First-principles data

* NaAgIn2S4 (I-4), on the lattice of NaAgGa2S4: HSE06 (remark: without LO-TO splitting) highest optical phonon frequency at Γ 380 cm-1
* ordered Sn<sub>0.2</sub>Ge<sub>0.8</sub>S<sub>0.2</sub>Se<sub>0.8</sub> (R3m, no. 160): PBEsol (remark: without LO-TO splitting) highest optical phonon frequency at Γ 229 cm-1
* ordered Cd<sub>0.25</sub>Zn<sub>0.75</sub>Se<sub>0.75</sub>Te<sub>0.25</sub> (Cm, no. 8), -3% uniaxial strain along [001]: r²SCAN (remark: without LO-TO splitting) highest optical phonon frequency at Γ 203 cm-1
* Cl<sub>5</sub>Fr<sub>2</sub>Na<sub>3</sub> (C2/m, no. 12): PBEsol (remark: without LO-TO splitting) highest optical phonon frequency at Γ 196 cm-1
* TiSn2Se6 (C2/m), on the lattice of ZrSn2Se6: rVV10 (remark: without LO-TO splitting) highest optical phonon frequency at Γ 234 cm-1
* Al<sub>3</sub>BN<sub>2</sub>P<sub>2</sub> (P-4m2, no. 115), +1.6% biaxial strain in the (001) plane: PBEsol (remark: without LO-TO splitting) highest optical phonon frequency at Γ 700 cm-1
* AlB2-type hafnium diboride, +2% uniaxial strain along [1-100], other dimensions held: SOGGA (remark: without LO-TO splitting) highest optical phonon frequency at Γ 822 cm-1
* GeYZn<sub>2</sub> (P4/mmm, no. 123), +0.8% biaxial strain in the (001) plane: PET-OMAD-S (machine-learned potential) (remark: without LO-TO splitting) highest optical phonon frequency at Γ 221 cm-1